Calculated properties

| Crystal | Space group | System | Theory | Result |
|---|---|---|---|---|
| CTi2(11-20) surface | P-3m1 | 9.1 Å slab | hybrid DFT (HSE06) | computed band gap 0.00 eV |
| ordered AlAs0.5Sb0.5 | R-3m | - | DFT (r2SCAN) | minimum optical phonon frequency ω_min at the Γ point (imaginary modes negative) 94.16 cm-1 |